Computed values

- rhombohedral ZnInGaO$_{4}$ (indium gallium zinc oxide) (No. 160), Si substituting for O (SiO), ordered model, (1 Zn + 3 In)-coordinated O site, charge +4, Si relaxed off the site, like an interstitial beside a vacancy, no free-carrier scattering, averaged over directions: PBEsol (partly with r2SCAN force constants) + T-matrix and Boltzmann transport (remark: the same calculation in r2SCAN missed its lab check on dopants that give free carriers; the defect's scattering is probably a little low; the real, disordered material conducts heat much less well; rough, as an atom is too loosely held to be harmonic) κ$_{ph}$ (T = 300 K, n$_{def}$ = 1 × 10¹⁷ cm⁻³) 22.7 W/(m·K), phonon thermal conductivity at 300 K and a defect density of 1 × 10¹⁸ cm⁻³ 22.2 W/(m·K), lattice thermal conductivity at 300 K for a defect concentration of 1 × 10¹⁹ cm⁻³ 18.8 W/(m·K), phonon thermal conductivity at 300 K and a defect density of 1 × 10²⁰ cm⁻³ 10.7 W/(m·K)